First-principles data

Formula	Symmetry	Case	Theory	Remark	Result
diffusion of the interstitial F along the Σ11 (113)[1-10] symmetric tilt grain boundary in fluorite NiSi2	-	-	DFT (PBEsol)	not checked against measurements; some host atoms leave their sites in the lowest form	energy of the defect at the boundary minus that of the same defect in bulk NiSi₂ -2.05 eV
amorphous Ga-Zn-O with Ga:Zn = 2:1	-	O atom (bonded to 2 Ga and 1 Zn; to 1 Ga and 2 Zn without the defect; 3.42 Å from the defect) at interstitial H (charge +1; as a hydroxyl; nearest metals Ga at 2.3 Å, Ga at 2.6 Å, Ga at 2.7 Å, Ga at 3.1 Å and Ga at 3.3 Å)	DFT (r2SCAN)	not checked against measurements; a learned potential made the glass; includes a lasting rearrangement of the glass; without the cell's charged background, about 0.2 eV higher per unit of positive charge; with the core hole its sign may differ	O 1s XPS binding energy shift (initial-state approximation) referenced to the mean of all O sites in the defect-free film -0.04 eV; initial-state chemical shift of the O 1s XPS binding energy from the same atom's defect-free value 0.84 eV
HfO2	Pca21	N on O's site next to interstitial H, charge -1, spin 1/2, on the O site with 3 Hf at a mean 2.10 Å, about C1 symmetry, nucleus: Hf with 6 O at 2.03 to 2.25 Å and 1 N at 2.17 Å, 3.53 Å from the atom with the most spin	PBEsol on HSE06 geometries	this charge is never the stable one; the electron may be partly the host's own	spin density integrated over the atom's Voronoi cell 0.004 electrons
amorphous oxide with a metal composition of In:Ga:Zn = 2:3:1	-	Ga atom (bonded to 5 O; to 4 O without the defect; 3.92 Å from the defect) at interstitial H (charge -1; as a hydroxyl; nearest metals Zn at 2.3 Å, Zn at 2.4 Å, In at 2.6 Å, Ga at 2.6 Å and Ga at 2.7 Å)	DFT (r2SCAN)	such values missed their lab check; a learned potential made the glass; metals trap two of the electrons, and in HSE06 such forms are almost never as stable as charge +1; includes a lasting rearrangement of the glass; the sign means little, as η is near 1	⁷¹Ga C_Q -15.8 MHz; electric field gradient asymmetry parameter 0.98
gas-phase reaction Ti(NEt2)(OMe)3 → Ti(OMe)3 + NEt2	-	-	ωB97M-V//PBE0-D3(BJ)	not checked against measurements; unsure, as CCSD(T) disagrees	free energy change ΔG for the reaction at 700 K, 1 bar 130 kJ mol⁻¹
amorphous In2O3	-	O atom (bonded to 3 In at 2.03 to 2.09 Å), defect-free, quenched sample 6	r²SCAN with semicore states	such values missed their lab check; a learned potential made the glass	nuclear quadrupole coupling constant C_Q of ¹⁷O 5.02 MHz
ZrF₄ bulk phase	C2/c	etch reaction ZrF4(s) + 2 PEt3(g) → ZrF4(PEt3)2(g)	RPBE//r²SCAN+rVV10	only r2SCAN+rVV10 has a lab check's verdict	overall reaction energy, normalised to the number of atoms removed -0.23 eV
amorphous oxide with a metal composition of In:Ga:Zn = 3:2:1	-	O atom (neighbours In at 2.08 Å (which has 5 O), In at 2.16 Å (5 O), In at 2.34 Å (6 O); 2.19 Å from the defect) at an O vacancy holding two H (charge 0; as two H on metals; the missing O was bonded to 2 In, 1 Ga and 1 Zn; nearest metals Zn at 1.7 Å, Ga at 2.0 Å, In at 2.8 Å, In at 2.8 Å and In at 3.2 Å)	r²SCAN ΔSCF	not checked against measurements; a learned potential made the glass; includes a lasting rearrangement of the glass	O 1s XPS binding energy shift vs. the mean over O atoms in the defect-free film 0.09 eV